| Crystal | Symmetry | Case | Functional | Remark | Result |
|---|---|---|---|---|---|
| ScAsSe | Pnma | (001) surface, 4.5 Å film | PET-OMAD-S (machine-learned potential) | - | specific surface energy 0.57 J/m² |
| TiMo2S3Se3 | Cm | - | HSE06+D3(BJ) | doubtful: it includes the strain energy of another functional's geometry | ΔE_f -0.98 eV/atom |